Calculated properties

Crystal, Space group, System, Theory, Remark, Result
K2Ca2I5Br, P1, -, r²SCAN+rVV10, -, conduction-band effective mass 0.33 m₀
tin niobium gallium antimonide (SnNb₂GaSb₂), P4̄m2, -, hybrid DFT (HSE06), -, ΔE_f -0.35 eV atom⁻¹
Be₄SSe₄Zn, I4̄m2, -, hybrid DFT (HSE06), -, density 4.243 g/cm3; average nearest-neighbor distance 2.227 Å; a 3.663 Å; cell length c 26.21 Å; mean bond length between the Zn site and its 4 nearest neighbours 2.417 Å
Cs₂HRbTe, P4/mmm, -, DFT (r2SCAN), -, hole eff. mass (directional harmonic avg.) 0.701 m₀
L12 CrPd₃, Pm3̄m, -, DFT (PBEsol), not the ground state, frequency of the lowest Γ-point optical mode (negative values denote imaginary frequencies) 150.4 cm-1
delafossite silver aluminium oxide, R3̄m, -, r²SCAN+D4, -, one-third of the trace of the high-frequency dielectric tensor 5.333; direction-averaged n(0) 2.309; birefringence Δn (n_e − n_o) -0.101
zirconium titanium niobium nitride (ZrTiNb₂N₄), Pmmm, cell parameters taken from ZrTiV₂N₄, DFT (PBEsol), -, D(E) averaged from about 0.2 eV below to about 0.2 eV above E_F 0.408 states/eV per atom
HfPtS₂Se₂, P3m1, -, RPA@r²SCAN, -, ΔE_f -1.03 eV atom⁻¹
ZrCoNiSi2, I-4m2, -, MS-PBEl, -, ΔE_f -0.78 eV atom⁻¹
AlInPSb, Pmm2, at p = 0.5 GPa, DFT (LDA), -, calculated band gap E_g 0.19 eV
NiRhCo₈ intermetallic, P4/m, -, DFT (PBEsol), -, D(E) averaged from about 0.4 eV below to about 0.4 eV above E_F 1.204 states/eV per atom; spin polarization near E_F -50.00 %; Hill shear modulus 109.9 GPa; Young's modulus (Voigt–Reuss–Hill average) 285.2 GPa; frequency of the highest optical mode at Γ in the computed cell 258.3 cm-1; highest spin moment of any atom 1.738 Bohr magnetons
Ge3SnO8, Pmmm, -, PET-OMat-S (machine-learned potential), -, isotropic average of the lattice thermal conductivity tensor at 300 K 18.22 W/(m K); mean κ_lat of the monoisotopic crystal at T = 300 K 18.82 W/(m K)